We ran r²SCAN+rVV10 on zinc blende Al0.67Sc0.33N with Y on 4.17% of the cation sites (stress-free, one quasi-random Al30Sc16Y2N48 cell) (remark: the same calculation in HSE06 missed its lab check) and found that its calculated band gap (counting any defect levels) is 3.04 eV.
We ran HSE06 on r²SCAN+rVV10 geometries on polar orthorhombic (Pca21) HfO2 with La on 12.5% of the cation sites, Ce on 6.25% of the cation sites and compensating vacancies on 3.12% of the O sites (stress-free, one quasi-random Hf26La4Ce2O62 cell, lowest unconstrained path found for polarization reversal in 32 formula units) (remark: the polar phase is strongly distorted) and found that its calculated band gap (at the transition state) is 3.52 eV.
We ran r²SCAN+rVV10 on monoclinic P21/c ZrO2 with 3.12% cation-site Ba doping and 1.56% of O sites vacant for charge compensation (epitaxially strained to the (111) plane of the polar phase at +3% biaxial strain, in its own lowest-energy orientation, single Zr31BaO63 SQS) (remark: not checked against measurements) and found that its calculated band gap (counting any defect levels) is 4.24 eV.
When wurtzite Al0.67Sc0.33N with Y on 8.33% of the cation sites ((0001) film at 0% biaxial strain, one quasi-random Al28Sc16Y4N48 cell, uniform polarization reversal through the layered hexagonal structure) is calculated with HSE06 on r²SCAN+rVV10 geometries, the calculated band gap (at the transition state) is 2.18 eV.